DFT results

[rev-vdW-DF2] saddle point for N migration into the Pt(111) surface, the most weakly bound atom of an adsorbed layer of 10.6 N atoms/nm² (5 per cell), with the others left on the surface, between its most stable site up to 2.15 Å deep and that 2.15 to 4.3 Å deep: h_N above the clean-surface top atomic plane = -1.05 Å, N–Pt NN distance = 1.95 Å, minimum separation between this N and the remaining N adatoms = 2.80 Å, Bader net atomic charge Q(N) = -0.64 e